Simulation summary

| Formula | Symmetry | System | Method | Remark | Result |
|---|---|---|---|---|---|
| LaFe3Ge2 | P63/mmc, No. 194 | neutral interstitial N atom, 36-atom supercell | r²SCAN | doubtful | total magnetic moment per cell 42.4 μ_B |
| InAl3As3Sb | R3m, No. 160 | neutral interstitial In, 32-atom supercell, elemental reference states | GGA-PBEsol | - | E_f 2.50 eV |
| MgZn3SSe3 | P3m1 | (11-20) surface, 6.0 Å film | GGA-PBEsol | - | conduction band minimum below the vacuum level 3.51 eV |
| Sc4TiIr5 | P4/mmm | - | HSE06 | doubtful: it includes the strain energy of another functional's geometry | formation energy from the elements -1.17 eV/atom |
| SrMg2Sn4 | P-1 | neutral Sr vacancy, 28-atom cell | r²SCAN | - | density of states N(E) averaged over approximately EF ± 0.4 eV 0.336 states/eV per atom |
| Rh6CoNiAl8 | I4/mmm, No. 139 | - | r²SCAN | - | density of states N(E) averaged over approximately EF ± 0.4 eV 0.356 states/eV per atom; E_mix (ref. Rh3CoAl4 and Rh3NiAl4, both P4/mmm) 8.301 meV atom⁻¹ |
| MgRhPdZn | F-43m | (110) surface, 8.6 Å film | vdW-DF-C09 | doubtful | density of states N(E) averaged over approximately EF ± 0.2 eV 0.320 states/eV per atom |
| BaCuGa3 | I4mm | (100) surface, 6.6 Å film | r2SCAN+D3(BJ)-ATM | - | density of states N(E) averaged over approximately EF ± 0.2 eV 0.589 states/eV per atom |
| BaMgY2O5(100) slab | Immm, No. 71 | 7.5-Å-thick slab | HSE12 | - | IP 5.15 eV |
| CaPd2GaGe | P4/nmm, No. 129 | - | PET-OMAD-S (machine-learned potential) | - | average volume per atom 18.3 A^3/atom |
| Ti2SnO6(10-10) slab | P-31m, No. 162 | 13.0-Å-thick slab | r2SCAN+D3(BJ)-ATM | - | IP 6.78 eV |
| Hf2InN(11-20) slab | R3m, No. 160 | 9.6-Å-thick slab | PET-OMat-S (machine-learned potential) | - | surface formation energy 1.65 J m⁻² |
| SrSc2O4 (strontium scandate) | Cmcm, No. 63 | neutral O vacancy (next to 4 Sc), 42-atom supercell, elemental reference states | r2SCAN+D3(BJ) | - | E_f 7.17 eV |
| Cu4SnSiSe2Te4 | Cm, No. 8 | - | PBEsol+D3 | - | density of states N(E) averaged over approximately EF ± 0.4 eV 0.262 states/eV per atom; E_mix (ref. Cu2SiSeTe2 and Cu2SnSeTe2, both Cmc21) 2.728 meV atom⁻¹ |
| Pd5S2 | P-1, No. 2 | neutral Pd vacancy (3-fold site), in the sulfur-rich limit, using a cell of 28 atoms | AM05 | doubtful: it includes the strain energy of another functional's geometry | E_f 0.48 eV |
| TaW5Mo4 | P4/mmm | (110) surface, 8.9 Å film | EAM (force field) | - | surface formation energy 2.34 J m⁻² |
| BaSnS3(010) slab | Pnma, No. 62 | 3.9-Å-thick slab | HSE06 | - | surface formation energy 0.13 J m⁻² |
| TbNiBC | P4/nmm, No. 129 | Co-on-Ni substitution, 1 in every 8 substituted | r²SCAN | doubtful: it includes the strain energy of another functional's geometry | substitutional energy 0.35 eV |
| PtAu15 | P-6m2 | - | r²SCAN | - | density of states N(E) averaged over approximately EF ± 0.4 eV 0.298 states/eV per atom |
| Al3PSb2 | Pm, No. 6 | neutral interstitial O atom, 48-atom supercell | DD-RSH-CAM | - | calculated max. energy gap near EF 1.468 eV; calculated electronic gap between occupied and empty levels 1.468 eV |
| Na4UO5 | I4/m, No. 87 | - | MACE-MPA-0 (machine-learned potential) | - | average volume per atom 13.9 A^3/atom |
| Nb2PtAl3(10-10) slab | P63/mmc, No. 194 | 13.5-Å-thick slab | GGA-PBEsol | - | density of states N(E) averaged over approximately EF ± 0.2 eV 0.536 states/eV per atom |
| PbGeI4 | C2/m, No. 12 | - | HSE06 | - | calculated minimum direct energy gap 2.739 eV |
| CaMg3Nb2N6 | P1, No. 1 | - | SevenNet-0 (machine-learned potential) | - | average volume per atom 13.4 A^3/atom |